Computed values

* germanium-III, (001) surface, 5.3 Å thick hydrogen-passivated film: GGA-PBE electron affinity 3.44 eV
* VNb₃C₂ in #156, (112̄0) surface, d_slab = 6.2 Å: HSE (remark: doubtful: the step to a band edge, which was taken from another method's bands, may not hold here) electron affinity 3.18 eV
* Zn2PI, sheet: LDA (remark: doubtful) electron affinity 2.89 eV
* BiSbSe₂Te in #160, two-dimensional crystal, 2-layer: r²SCAN+D3(BJ) (remark: doubtful) electron affinity 4.21 eV